Crystal & Symmetry & Case & Functional & Remark & Result \\
\hline
wurtzite CdS & P63mc & interstitial N & r2SCAN+rVV10 & - & net atomic charge of N from Bader analysis, defect charge state +1 -1.20 e; net atomic charge of N from Bader analysis, defect charge state 0 -1.17 e; net atomic charge of N from Bader analysis, defect charge state -1 -1.26 e \\
rutile (TiO$_{2}$) & - & N$_{\mathrm{O}}$ & DFT-r2SCAN & this charge state isn't settled & net atomic charge of N from Bader analysis, defect charge state +5 0.36 e; net atomic charge of N from Bader analysis, defect charge state +4 0.17 e; net atomic charge of N from Bader analysis, defect charge state -1 -1.36 e \\
monoclinic ZrO$_{2}$ & P2$_{1}$/c & N$_{\mathrm{i}}$ & DFT-r2SCAN & the guest may have taken a host atom's site & net atomic charge of N from Bader analysis, defect charge state -3 -1.60 e \\